{"formula": "Ag3RuCl6", "sg": "P-31c", "xc": "r²SCAN+rVV10", "theoretical density [g cm⁻³]": 4.85, "energy relative to competing phases [meV atom⁻¹]": 11, "cohesive energy per atom [eV/atom]": 3.13}
{"formula": "FeAl3Si2", "sg": "Pbcn", "xc": "r2SCAN meta-GGA", "theoretical density [g cm⁻³]": 3.76, "energy relative to competing phases [meV atom⁻¹]": 16, "cohesive energy per atom [eV/atom]": 4.28, "electronic DOS g(EF) [per eV per atom]": 0.29}
{"formula": "tetragonal GaMn₂Po", "sg": "No. 129", "xc": "r2SCAN meta-GGA", "theoretical density [g cm⁻³]": 7.33, "energy relative to competing phases [meV atom⁻¹]": 73, "cohesive energy per atom [eV/atom]": 3.06, "electronic DOS g(EF) [per eV per atom]": 0.53}
{"formula": "trigonal Rh₂Ni₂O₅", "sg": "No. 147", "xc": "r²SCAN+U", "theoretical density [g cm⁻³]": 7.35, "energy relative to competing phases [meV atom⁻¹]": 71}
{"formula": "cubic perovskite VRbF₃", "xc": "r²SCAN+U", "theoretical density [g cm⁻³]": 4.37, "energy relative to competing phases [meV atom⁻¹]": -25}
{"formula": "orthorhombic Fe₂BiO₅", "sg": "No. 55", "xc": "r²SCAN+U", "theoretical density [g cm⁻³]": 6.93, "energy relative to competing phases [meV atom⁻¹]": 47, "electronic DOS g(EF) [per eV per atom]": 0.14}
{"formula": "orthorhombic MoRuScCaBa₄O₁₂", "sg": "No. 59", "xc": "r²SCAN+U+rVV10", "theoretical density [g cm⁻³]": 6.08, "energy relative to competing phases [meV atom⁻¹]": 3}
{"formula": "rhombohedral Bi", "sg": "No. 166", "xc": "r²SCAN+rVV10", "theoretical density [g cm⁻³]": 9.51, "energy relative to competing phases [meV atom⁻¹]": 24, "cohesive energy per atom [eV/atom]": 2.52, "electronic DOS g(EF) [per eV per atom]": 0.13, "expt.": "Bi (rhombohedral, R-3m): cohesive energy = 2.18 eV per atom; Bi (trigonal, R-3m): density = 9.75 g/cm³ (298 K)"}
{"formula": "C15 Ni₂Ce", "xc": "r2SCAN meta-GGA", "theoretical density [g cm⁻³]": 9.47, "energy relative to competing phases [meV atom⁻¹]": 35, "cohesive energy per atom [eV/atom]": 4.74, "electronic DOS g(EF) [per eV per atom]": 1.44}
{"formula": "monoclinic ZrRhMnO₅", "sg": "No. 14", "xc": "r²SCAN+U", "theoretical density [g cm⁻³]": 6.24, "energy relative to competing phases [meV atom⁻¹]": 37}
{"formula": "V2Mn3Ge", "sg": "Cmmm", "xc": "r2SCAN meta-GGA", "theoretical density [g cm⁻³]": 6.77, "energy relative to competing phases [meV atom⁻¹]": 21, "cohesive energy per atom [eV/atom]": 4.08, "electronic DOS g(EF) [per eV per atom]": 0.26}
{"formula": "hexagonal Sn₂NiTe₃", "sg": "No. 194", "xc": "r²SCAN+rVV10", "theoretical density [g cm⁻³]": 6.31, "energy relative to competing phases [meV atom⁻¹]": 54, "electronic DOS g(EF) [per eV per atom]": 0.48}
{"formula": "hexagonal GaMn₂N", "sg": "No. 194", "xc": "r2SCAN meta-GGA", "theoretical density [g cm⁻³]": 6.71, "energy relative to competing phases [meV atom⁻¹]": 35, "cohesive energy per atom [eV/atom]": 3.94, "electronic DOS g(EF) [per eV per atom]": 0.43}
{"formula": "monoclinic In₂CuGeO₆", "sg": "No. 4", "xc": "r2SCAN meta-GGA", "theoretical density [g cm⁻³]": 6.68, "energy relative to competing phases [meV atom⁻¹]": 23, "cohesive energy per atom [eV/atom]": 4.57}
{"formula": "orthorhombic Cr₈B", "sg": "No. 47", "xc": "r2SCAN meta-GGA", "theoretical density [g cm⁻³]": 6.58, "energy relative to competing phases [meV atom⁻¹]": 33, "cohesive energy per atom [eV/atom]": 3.85, "electronic DOS g(EF) [per eV per atom]": 0.19}
{"formula": "trigonal VHfAlO₆", "sg": "No. 149", "xc": "r2SCAN meta-GGA", "theoretical density [g cm⁻³]": 6.43, "energy relative to competing phases [meV atom⁻¹]": 244, "cohesive energy per atom [eV/atom]": 6.45}
{"formula": "RaCu2O2", "sg": "I41/amd", "xc": "r2SCAN meta-GGA", "theoretical density [g cm⁻³]": 7.32, "cohesive energy per atom [eV/atom]": 4.41}
{"formula": "cubic Mn₅Te₈", "sg": "No. 216", "xc": "r2SCAN meta-GGA", "theoretical density [g cm⁻³]": 5.83, "energy relative to competing phases [meV atom⁻¹]": 34, "cohesive energy per atom [eV/atom]": 3.07, "electronic DOS g(EF) [per eV per atom]": 0.36}
{"formula": "monoclinic Mo₂AlN₅", "sg": "No. 13", "xc": "r2SCAN meta-GGA", "theoretical density [g cm⁻³]": 3.53, "energy relative to competing phases [meV atom⁻¹]": 291, "cohesive energy per atom [eV/atom]": 5.30}
{"formula": "orthorhombic WRuNbTe₆", "sg": "No. 31", "xc": "r²SCAN+rVV10", "theoretical density [g cm⁻³]": 8.15, "energy relative to competing phases [meV atom⁻¹]": 55, "cohesive energy per atom [eV/atom]": 4.40, "electronic DOS g(EF) [per eV per atom]": 0.38}
{"formula": "triclinic ReFeF₇", "sg": "No. 2", "xc": "r²SCAN+U+rVV10", "theoretical density [g cm⁻³]": 5.16, "energy relative to competing phases [meV atom⁻¹]": 30}
{"formula": "triclinic MnRuO₇S", "sg": "No. 2", "xc": "r²SCAN+U+rVV10", "theoretical density [g cm⁻³]": 4.37, "energy relative to competing phases [meV atom⁻¹]": 76, "electronic DOS g(EF) [per eV per atom]": 0.16}
{"formula": "monoclinic AgGeF₃", "sg": "No. 12", "xc": "r2SCAN meta-GGA", "theoretical density [g cm⁻³]": 4.69, "cohesive energy per atom [eV/atom]": 3.78}
{"formula": "Co2MnSi", "sg": "Cmcm", "xc": "r2SCAN meta-GGA", "theoretical density [g cm⁻³]": 7.62, "energy relative to competing phases [meV atom⁻¹]": 57, "cohesive energy per atom [eV/atom]": 4.77, "electronic DOS g(EF) [per eV per atom]": 0.27}